Calculated properties

| compound | system | theory | remark | result |
|---|---|---|---|---|
| hydroxylated HfO2 (monoclinic) (-111), 2.3 terminal + 2.3 bridging OH/nm^2 | reaction O-H* + SiMe3Cl → O-SiMe3* + HCl (first ligand exchange), lateral cell area of 1.31 nm² | HSE06-D3(BJ)//r2SCAN+rVV10 | r2SCAN+rVV10 missed its lab check on barriers; a lower path may exist; the saddle may be that of another motion | barrier height with respect to an intermediate 1.08 eV; energy of the transition state above the separated reactants -0.12 eV; reverse reaction barrier measured from an intermediate 1.65 eV; ΔE‡_overall, largest rise from any state to a subsequent one, desorption step included 1.27 eV |
| the aqueous reaction H2O2 + Ge(OH)2(SiH3)2 → Ge(OH)2(OOH)(SiH3) + SiH4 | undissociated molecules at 1 mol/L in pure water, no explicit solvent | LC-ωPBE-D3(BJ)/SMD//B3LYP-D4 | checked against only a few measurements | ΔG at 25 °C -19.4 kJ mol⁻¹ |